Computed values

Q: What does r2SCAN on HSE06 geometries give for Zr on Al's site next to a vacancy of N in wurtzite AlN (P63mc) (charge 0, spin 1, about Cs symmetry, nucleus: Al with 4 N at 1.87 to 1.90 Å, 5.31 Å from the atom with the most spin, mean of 2 alike)?
A: The quadrupole coupling constant CQ(²⁷Al) is 1.84 MHz and the Voronoi spin population of the atom is 0.007 electrons.

Q: What does hybrid DFT (HSE06) give for Os_{Al} in alpha-aluminum(III) oxide (R-3c, #167) (charge +2, spin 3/2, about C3 symmetry, nucleus: Al with 6 O at 1.84 to 1.98 Å, 3.52 Å from the atom with the most spin, mean of 3 alike) (remark: the sign means little, as η is near 1)?
A: The quadrupole coupling constant CQ(²⁷Al) is 2.52 MHz and the ηQ is 0.97.